{"formula": "BaCuO2", "sg": "Cmmm", "xc": "SevenNet-l3i5 (machine-learned potential)", "energy of formation [eV/atom]": -1.55}
{"formula": "Ti₂MnPt₂CoAl₂", "sg": "P4̄m2", "xc": "N12", "energy of formation [eV/atom]": -0.76}
{"formula": "Pt₂B", "sg": "P4/mmm", "xc": "revTPSS", "remark": "doubtful: it includes the strain energy of another functional's geometry", "energy of formation [eV/atom]": -0.07}
{"formula": "Ti₃Pt₂NiSi₃", "sg": "P3m1", "xc": "PET-OMat-S (machine-learned potential)", "energy of formation [eV/atom]": -0.87}
{"formula": "Cd₂Pb₃S₃Se₂", "sg": "Imm2", "xc": "DFT-PBEsol", "energy of formation [eV/atom]": -0.50}
{"formula": "C10H8Br2Cl2P2Pt", "sg": "P-1", "xc": "DFT (r2SCAN)", "remark": "doubtful: it includes the strain energy of another functional's geometry", "energy of formation [eV/atom]": -0.13}
{"formula": "C₁₀H₈BrN₃O₂", "sg": "P2₁/m", "xc": "HSE06+D3(BJ)", "remark": "doubtful: it includes the strain energy of another functional's geometry", "energy of formation [eV/atom]": -0.04}
{"formula": "Cu₂SiTe₃", "sg": "Cm", "case": "Cm ordered phase", "xc": "DFT (LDA)", "remark": "doubtful: it includes the strain energy of another functional's geometry", "energy of formation [eV/atom]": 0.15}
{"formula": "LaPdGa", "sg": "P-6m2", "xc": "SCAN+rVV10", "energy of formation [eV/atom]": -0.94}
{"formula": "Ca₂SO", "sg": "Pmma", "xc": "DFT (r2SCAN)", "energy of formation [eV/atom]": -2.53}
{"formula": "ScNbN2", "sg": "P-6m2", "xc": "DFT (r2SCAN)", "energy of formation [eV/atom]": -1.73}
{"formula": "IrAgCu₂Al₄", "sg": "P3m1", "xc": "optB88-vdW", "remark": "doubtful: it includes the strain energy of another functional's geometry", "energy of formation [eV/atom]": -0.37}
{"formula": "Mg₃RuPd₂InGe₂", "sg": "Amm2", "xc": "BEEF-vdW", "energy of formation [eV/atom]": -0.39}
{"formula": "Y2InAlN4", "sg": "C2/m", "xc": "revTPSS", "remark": "doubtful: it includes the strain energy of another functional's geometry", "energy of formation [eV/atom]": -1.04}
{"formula": "LaSc₂ZnN", "sg": "P4/mmm", "xc": "DFT (r2SCAN)", "energy of formation [eV/atom]": -0.86}
{"formula": "Pd₃SeS₃Te₂", "sg": "P3m1", "xc": "SevenNet-l3i5 (machine-learned potential)", "remark": "doubtful: it includes the strain energy of another functional's geometry", "energy of formation [eV/atom]": -0.19}
{"formula": "Ca2UCdO6", "sg": "Fm-3m", "xc": "SCAN+rVV10", "energy of formation [eV/atom]": -2.73}
{"formula": "Y₄FeZn₃", "sg": "P4/mmm", "xc": "DFT (r2SCAN)", "energy of formation [eV/atom]": -0.24}
{"formula": "PuIn₂", "sg": "P6/mmm", "xc": "DFT-PBEsol", "remark": "not the ground state; doubtful", "energy of formation [eV/atom]": -0.33}
{"formula": "FeRh2Te4", "sg": "P-1", "xc": "PET-OMat-S (machine-learned potential)", "energy of formation [eV/atom]": -0.26}
{"formula": "ordered In₀.₂₅Al₀.₇₅P", "sg": "P4̄m2", "xc": "DFT-PBEsol", "energy of formation [eV/atom]": -0.47}
{"formula": "CoBiO", "sg": "R3̄m", "xc": "GAM", "remark": "doubtful: it includes the strain energy of another functional's geometry", "energy of formation [eV/atom]": -0.17}
{"formula": "GdScSn", "sg": "I4/mmm", "xc": "PET-OMat-S (machine-learned potential)", "energy of formation [eV/atom]": -0.64}
{"formula": "ZnFeCr3AlSe8", "sg": "R3m", "xc": "MACE-MPA-0 (machine-learned potential)", "remark": "not the ground state", "energy of formation [eV/atom]": -0.54}
{"formula": "Hg4SnS5", "sg": "R-3m", "xc": "DFT-PBEsol", "energy of formation [eV/atom]": -0.17}
{"formula": "Mg2PtGaO6", "sg": "R3", "xc": "DFT-PBEsol", "energy of formation [eV/atom]": -1.74}
{"formula": "In₂Ga₅P₆Sb", "sg": "R3m", "xc": "AM05", "remark": "doubtful: it includes the strain energy of another functional's geometry", "energy of formation [eV/atom]": -0.26}
{"formula": "Mn5Au", "sg": "Cmmm", "xc": "DFT (r2SCAN)", "energy of formation [eV/atom]": -0.12}
{"formula": "Ca₅Ga₂As₄", "sg": "Cmce", "xc": "PET-OMat-S (machine-learned potential)", "energy of formation [eV/atom]": -0.83}
{"formula": "In₃Al₃P₂As₄", "sg": "P3m1", "xc": "optB88-vdW", "energy of formation [eV/atom]": -0.40}
{"formula": "Cs2CuAsCl6", "sg": "Fm-3m", "xc": "GAM", "energy of formation [eV/atom]": -1.19}
{"formula": "Ti₅Cd₃", "sg": "Cmmm", "xc": "PET-OMat-S (machine-learned potential)", "energy of formation [eV/atom]": 0.05}